First-principles data

GGA-PBE predicts that MnCoP (0 1 0) (Pnma) (6.9 Å thick film) has a surface energy per unit area of 2.14 J/m^2. SevenNet-l3i5 (machine-learned potential) gives LaAgF$_4$ (11$\bar{2}$0) (R$\bar{3}$m) (6.2 Å thick film) a surface energy per unit area of 0.42 J/m^2. r²SCAN gives ScInGaN$_3$ (11$\bar{2}$0) (P3m1) (9.5 Å thick film) (remark: doubtful: it includes the strain energy of another functional's geometry) a surface energy per unit area of 2.04 J/m^2. Measurements on Fe (Im-3m) find a mean surface energy of 2.17 J/m². GGA-PBEsol predicts that alpha-iron (1 1 1) (7.2 Å thick film) has a surface energy per unit area of 3.20 J/m^2. GGA-PBEsol predicts that Ti$_2$SiGe$_3$ (1 0 0) (C2) (6.5 Å thick film) (remark: doubtful: it includes the strain energy of another functional's geometry) has a surface energy per unit area of 1.69 J/m^2. GGA-PBE gives the (100) surface of MnFeNi2 (I-4m2) (5.3 Å film) a surface energy per unit area of 2.08 J/m^2. r²SCAN predicts that MgCd$_2$Zn$_3$O$_6$ (10$\bar{1}$0) (P31m) (15.3 Å thick film) has a surface energy per unit area of 0.93 J/m^2. GGA-PBEsol predicts that LiNiSSe (11$\bar{2}$0) (P3m1) (6.9 Å thick film) has a surface energy per unit area of 0.67 J/m^2. MACE-MPA-0 (machine-learned potential) gives a (1 1 1) slab of vacancy-ordered double perovskite cesium hexachlorotungstate(IV) (Fm$\bar{3}$m) (12.2 Å thick film) a surface energy per unit area of 0.07 J/m^2. SevenNet-l3i5 (machine-learned potential) gives zircon-type BNbO$_4$ (1 1 0) (6.5 Å thick film) a surface energy per unit area of 1.33 J/m^2. GGA-PBEsol predicts that Sc$_2$AlN$_3$ (10$\bar{1}$0) (P$\bar{3}$m1) (10.8 Å thick film) (remark: doubtful: it includes the strain energy of another functional's geometry) has a surface energy per unit area of 3.14 J/m^2. LDA predicts that a (1 0 0) slab of argutite (germanium dioxide) (8.9 Å thick film) (remark: doubtful: it includes the strain energy of another functional's geometry) has a surface energy per unit area of 1.33 J/m^2.